Formula	Space group	Method	Bulk modulus K [GPa]
triclinic Pb<sub>2</sub>HgO<sub>2</sub>(SO<sub>4</sub>)	#2	r²SCAN	34